DFT results

crystal & symmetry & system & functional & remark & result \\
\hline
LaY2In3Te6 & C2/m & Bi substituting for Te (site 2 of 2), 1 in 18 & AM05 & doubtful: it includes the strain energy of another functional's geometry & substitution energy 1.4 eV \\
monoclinic Zn$_{2}$Sn$_{3}$MgO$_{6}$ & Cm, #8 & - & r2SCAN+rVV10 & - & calculated widest gap near the Fermi level 2.175 eV; calculated gap between filled and empty levels 2.175 eV \\
TiWMo2Co12 & P-6m2 & V substituting for Mo, 1 in 6 & hybrid DFT (HSE06) & - & density of states within about 0.4 eV of the Fermi level 0.436 states/eV per atom \\
trigonal Al$_{5}$GaP$_{4}$As$_{2}$ & P3m1, #156 & neutral vacant phosphorus site (Va$_\text{P}$) (site 4 of 4), 36-atom supercell & hybrid DFT (HSE06) & doubtful & calculated widest gap near the Fermi level 0.761 eV; net spin moment of the cell 1 μB \\
trigonal Fe$_{3}$CrSb$_{4}$ & P-3m1, #164 & indium dopant on an antimony site (In$_\text{Sb}$) (next to 3 Cr and 3 Fe), 1 in every 16 substituted & TM & doubtful: it includes the strain energy of another functional's geometry & substitution energy 0.1 eV \\
tetragonal ordered Hf$_{1.5}$Zr$_{0.5}$Mn & P4/mmm, #123 & neutral manganese-on-hafnium antisite defect (Mn$_\text{Hf}$) (14-fold site), 24-atom supercell & DFT (PBEsol) & doubtful & mean outward shift of the defect site's first shell of neighbours -0.050 Å; largest shift of a host atom 0.082 Å \\
trigonal Bi$_{3}$In$_{4}$Au$_{3}$ & P3m1, #156 & (11-20) facet, 6.7 Å thick layer & DFT (r2SCAN) & - & work function 4.2 eV \\
rhombohedral CuNi & R-3m, #166 & - & DFT (PBEsol) & - & calculated band gap 0.0 eV \\
hexagonal Zr$_{5}$BSn$_{3}$ & P6$_{3}$/mcm, #193 & indium dopant on a tin site (In$_\text{Sn}$), 1 in every 12 substituted & DFT (PBEsol) & - & density of states within about 0.4 eV of the Fermi level 0.630 states/eV per atom \\
Ba2OHI & C2/m & - & MACE-MPA-0 (machine-learned potential) & - & formation energy -1.9 eV per atom \\
LiNbO3-type magnesium titanate & - & manganese dopant on a titanium site (Mn$_\text{Ti}$), 1 in every 8 substituted & r2SCAN-L & - & net spin moment of the cell 3 μB; largest spin moment on one atom 2.656 μB \\
tetragonal Al$_{2}$Ca$_{4}$N & I4$_{1}$/amd, #141 & - & DFT (PBEsol) & - & density of states within about 0.4 eV of the Fermi level 0.382 states/eV per atom; shear modulus (Hill average) 35.87 GPa; Young's modulus (Hill average) 86.54 GPa; elastic constant C11 94.34 GPa; elastic constant C12 32.85 GPa; elastic constant C13 28.66 GPa \\